Simulation summary

| Crystal | System | Functional | Remark | Result |
|---|---|---|---|---|
| tetragonal (P42/nmc) Hf0.5Zr0.5O2 with W on 12.5% of the cation sites and compensating vacancies on 6.25% of the cation sites | stress-free, one quasi-random Zr14Hf12W4O64 cell | r2SCAN+rVV10 | this method missed its lab check; the tetragonal cell is distorted, and is tetragonal only on average | average low-frequency dielectric constant at constant strain 32.8; smallest principal component of the clamped static dielectric tensor 26.6; intermediate principal clamped static permittivity ε^S 28.5; highest principal component of the static clamped-strain permittivity 43.2 |
| rutile TiO2 with 2 Sc for Ti and 1 O vacancy in 8 formula units | lowest arrangement found, (101) film clamped to the lattice of SnO2, space group P1, the ideal rutile cell's axes, single domain at 0 K and fixed strain | GGA-PBEsol | the same calculation in r2SCAN+rVV10 missed its lab check; undoped rutile TiO2 comes out much too soft | average static dielectric constant 65.3; out-of-plane static dielectric constant 44.0; total (electronic + ionic) dielectric constant along a 75.2; εb(0) 75.5; zero-frequency relative permittivity for E ∥ c 45.1 |
| Gd-doped monoclinic ZrO₂ (P21/c) with Gd on 6.25% of cation sites and charge-compensating vacancies on 1.56% of O sites | clamped to the polar phase's (001) plane at 0% biaxial strain, in its own lowest orientation, one quasi-random Zr30Gd2O63 cell | r²SCAN | not checked against measurements | average low-frequency dielectric constant at constant strain 19.8; static ε^S33 in the film frame, long axis along the normal and twofold axis in the plane 16.9; average high-frequency dielectric constant ε∞ 4.79; smallest principal component of the clamped static dielectric tensor 16.6; intermediate principal clamped static permittivity ε^S 21.1; highest principal component of the static clamped-strain permittivity 21.7 |
| tetragonal (P42/nmc) HfO₂:Ba with Ba at a cation-site fraction of 9.38% and compensating V_O at an O-site fraction of 4.69% | stress-free, one quasi-random Hf29Ba3O61 cell | LDA | the same calculation in r2SCAN+rVV10 missed its lab check; the tetragonal cell is distorted, and is tetragonal only on average | average low-frequency dielectric constant at constant strain 29.4; smallest principal component of the clamped static dielectric tensor 23.6; intermediate principal clamped static permittivity ε^S 27.5; highest principal component of the static clamped-strain permittivity 37.1 |
| Hf₀.₅Zr₀.₅O₂ in the polar orthorhombic Pca2_1 phase | (111) film at -3% biaxial strain, one quasi-random Hf16Zr16O64 cell | r2SCAN+rVV10 | not checked against measurements | average low-frequency dielectric constant at constant strain 21.6; static relative permittivity εr along the film normal at constant strain 23.4; average high-frequency dielectric constant ε∞ 4.92; static k value along the long a-axis at fixed strain 18.6; static dielectric constant along b at fixed strain 22.5; κ along the polar axis c (static, fixed strain) 23.7 |
| rutile TiO₂ supercell (8 formula units) with 1 Al substituting for Ti and 1 F for O | lowest arrangement found, (110) film clamped to the lattice of MoO2, space group P1, the ideal rutile cell's axes a ≤ b, single domain at 0 K and fixed strain | r2SCAN+rVV10 with PBEsol's Born charges and ε∞ | this method missed its lab check; the cell is polar, so this may be a frozen ferroelectric's response; undoped rutile TiO2 comes out much too soft | average static dielectric constant 51.0; out-of-plane static dielectric constant 47.2; total (electronic + ionic) dielectric constant along a 41.9; εb(0) 44.3; zero-frequency relative permittivity for E ∥ c 66.6 |
| polar orthorhombic (Pca21) Hf0.5Zr0.5O2 with Y on 6.25% of the cation sites and compensating vacancies on 1.56% of the O sites | (001) film at -2% biaxial strain, one quasi-random Hf15Zr15Y2O63 cell | LDA | not checked against measurements | average low-frequency dielectric constant at constant strain 21.9; static relative permittivity εr along the film normal at constant strain 24.3; average high-frequency dielectric constant ε∞ 5.26; static k value along the long a-axis at fixed strain 18.7; static dielectric constant along b at fixed strain 22.6; κ along the polar axis c (static, fixed strain) 24.3 |
| tetragonal (P42/nmc) Hf0.5Zr0.5O2 with Ga on 12.5% of the cation sites and compensating vacancies on 3.12% of the O sites | stress-free, one quasi-random Hf14Zr14Ga4O62 cell | LDA | the same calculation in r2SCAN+rVV10 missed its lab check; the tetragonal cell is distorted, and is tetragonal only on average | average low-frequency dielectric constant at constant strain 27.7; smallest principal component of the clamped static dielectric tensor 23.2; intermediate principal clamped static permittivity ε^S 28.7; highest principal component of the static clamped-strain permittivity 31.2 |
| rock-salt MgO with 1 Be for Mg in 16 formula units | (111) film clamped to the lattice of TiN, space group Cm, pseudocubic axes a ≤ b ≤ c, single domain at 0 K and fixed strain | r2SCAN+rVV10 with PBEsol's Born charges and ε∞ | this method missed its lab check; r2SCAN+rVV10 misses the rise in permittivity seen in real (Be,Mg)O films | average static dielectric constant 10.1; out-of-plane static dielectric constant 10.0; total (electronic + ionic) dielectric constant along a 10.1; εb(0) 10.2; zero-frequency relative permittivity for E ∥ c 10.2 |
| polar orthorhombic (Pca21) HfO2 with Al on 3.12% of the cation sites and V on 3.12% of the cation sites | stress-free, one quasi-random Hf30AlVO64 cell | r2SCAN+rVV10 | - | average low-frequency dielectric constant at constant strain 24.3; static k value along the long a-axis at fixed strain 21.8; static dielectric constant along b at fixed strain 25.8; κ along the polar axis c (static, fixed strain) 25.2 |
| TiO₂:Sr (rutile, 2 Sr_Ti + 2 V_O in 8 f.u.) | lowest arrangement found, stress-free, space group P1, the ideal rutile cell's axes a ≤ b, single domain at 0 K and fixed strain | r2SCAN+rVV10 with PBEsol's Born charges and ε∞ | this method missed its lab check; the rutile cell is probably only metastable; the rutile cell is partly reconstructed; functionals give different forms of the rutile cell; undoped rutile TiO2 comes out much too soft | average static dielectric constant 22.5; total (electronic + ionic) dielectric constant along a 21.6; εb(0) 21.4; zero-frequency relative permittivity for E ∥ c 24.6 |
| tetragonal (P42/nmc) HfO₂:Y with Y at a cation-site fraction of 6.25% and compensating V_O at an O-site fraction of 1.56% | clamped to the polar phase's (001) plane at +2% biaxial strain, in its own lowest orientation, one quasi-random Hf30Y2O63 cell | r2SCAN+rVV10 | this method missed its lab check; the tetragonal cell is distorted, and is tetragonal only on average | average low-frequency dielectric constant at constant strain 26.6; static relative permittivity perpendicular to the film plane, strain held fixed, 4-fold axis lying in the plane 26.8; smallest principal component of the clamped static dielectric tensor 17.0; intermediate principal clamped static permittivity ε^S 26.5; highest principal component of the static clamped-strain permittivity 36.3 |